Simulation summary

| compound | space group | case | method | remark | result |
|---|---|---|---|---|---|
| Ag3NO3Se | R3c, no. 161 | Sn-on-N substitution (SnN), 1 out of 4 | r2SCAN+rVV10 | - | substitution energy E_sub -0.20 eV |
| Ba2Ga3Si | P-6m2 | Al substituting for Si, 1 in 4 | DFT (PBEsol) | - | average DOS within approximately ±0.4 eV of the Fermi level 0.579 states/eV per atom |
| Zr8NO3 | C2/m, no. 12 | neutral O monovacancy (VO) (site 1 of 2), 36 atoms/cell | DFT (r2SCAN) | - | mean outward relaxation of the nearest neighbours around the defect 0.033 angstrom; largest host-atom relaxation distance 0.044 angstrom |
| NaGa5S9 | P1 | far pair | DFT (LDA) | - | theoretical largest gap near EF 1.821 eV; theoretical HOMO-LUMO gap 0.000 eV |
| MnAs2F12 | - | neutral F monovacancy (VF) (site 2 of 6) in a sheet, 45 atoms/cell | DFT (r2SCAN) | - | net spin magnetic moment per cell 14 Bohr magnetons; maximum local spin moment 4.601 Bohr magnetons |
| Hg2InSe (mercury indium selenide) | C2/m, no. 12 | - | PET-MAD-S 1.6+D3(BJ) (machine-learned potential) | - | frequency of the lowest Γ-point optical mode (negative values denote imaginary frequencies) 22.37 1/cm |
| intermetallic MgScPd4Sn2 | R-3m, no. 166 | - | DFT (r2SCAN) | - | a 4.592 angstrom; cell parameter along the c axis 22.51 angstrom |
| Cs2PoI6 | Fm-3m, no. 225 | Bi-on-Po substitution (BiPo), 1 out of 4 | DFT (PBEsol) | - | substitution energy E_sub 0.07 eV |
| intermetallic Ti3Bi | C2, no. 5 | neutral Ti monovacancy (VTi) (8-fold site), 32-atom host supercell, Ti-rich regime | hybrid DFT (HSE06) | doubtful: it includes the strain energy of another functional's geometry | E_f 1.21 eV |
| GeS2 | Fdd2, no. 43 | (010) surface, 20.7 Å thick film | PBEsol+D3(BJ) | doubtful: it includes the strain energy of another functional's geometry | surface energy 0.39 J m-2 |
| Ta2NbRu | Fm-3m | - | hybrid DFT (HSE06) | - | average DOS within approximately ±0.4 eV of the Fermi level 0.585 states/eV per atom |
| intermetallic Ti2WCuAl8 | Amm2, no. 38 | - | BEEF-vdW | - | average DOS within approximately ±0.4 eV of the Fermi level 0.444 states/eV per atom |